Computed values

InGaZnO4 (P2/m), N on O's site next to Si on Ga's site, Ga and Zn ordered in rows, charge 0, on the O site with 2 Ga at 1.90 Å and 2 Zn at 1.99 to 2.34 Å, atom: O with 1 Si at 1.66 Å and 2 Zn at 2.03 to 2.05 Å, 1.7 Å from the defect by r2SCAN ΔSCF (remark: such values missed their lab check) -> ΔEB(O 1s) relative to the same site in the perfect lattice 0.46 eV, O 1s binding energy minus its site-averaged value in the defect-free lattice 0.54 eV, initial-state O 1s binding-energy shift with respect to the corresponding site in the pristine crystal 0.14 eV, core-hole screening component of the oxygen 1s XPS chemical shift vs. the same crystallographic site in the defect-free crystal 0.32 eV
amorphous SiO2 surface with Si-CH3 species at an areal density of 4.1 nm⁻², O atom (in C2H4O2; bonded to H and C; donating an H bond to O) of reacted acetic acid (turned into C3H7O2 (with CH3 from the slab, on Si)), surface coverage 0.69 nm⁻² by PBEsol ΔSCF on r2SCAN+rVV10 geometries (remark: not checked against measurements; one small patch, and a learned potential made the glass; other products may be lower) -> O 1s CLS vs. gaseous AcOH (O site bonded to H and C) -2.95 eV
amorphous In-Ga-Zn oxide (In:Ga:Zn = 1:1:2), O atom (neighbours Zn at 1.95 Å (which has 4 O), In at 2.18 Å (6 O), In at 2.20 Å (4 O), In at 2.23 Å (5 O); 2.85 Å from the defect) at an O vacancy holding two H (charge 0; as two H on metals; the missing O was bonded to 2 In and 2 Zn; nearest metals Zn at 1.8 Å, In at 2.2 Å, In at 2.4 Å, Zn at 3.0 Å and Ga at 3.4 Å) by LAK ΔSCF on r2SCAN geometries (remark: not checked against measurements; a learned potential made the glass) -> core-electron binding energy shift ΔCEBE of O 1s from the O mean in the defect-free film 0.34 eV